Simulation summary

monoclinic ZnAlGaSe2Te2 in No. 5 | DFT-LDA | hole effective mass m_h* harmonically averaged over directions 0.232 m_e
orthorhombic Ta2NbIr3Al3 in No. 38 | r2SCAN meta-GGA | enthalpy of formation -0.74 eV atom⁻¹
tetragonal WIr4 in No. 87 | r2SCAN meta-GGA | mean density of states in a window of roughly ±0.2 eV centred on E_F 0.790 states/eV per atom
monoclinic In6PN2Sb3 in No. 8 | DFT (PBEsol) | calculated VBM–CBM gap 0.00 eV
tetragonal ScAsS4 in No. 82 | r2SCAN meta-GGA | calculated min. direct gap 1.683 eV
orthorhombic HfGe2SiO8 in No. 59 | AM05 | electron effective mass 0.32 m_e
CsCl-type barium oxide in No. 221 | SevenNet-0 (machine-learned potential) | atomic volume 19.3 Å^3/atom
Fe3B in I-42m | r2SCAN meta-GGA (remark: doubtful) | atomic volume 9.8 Å^3/atom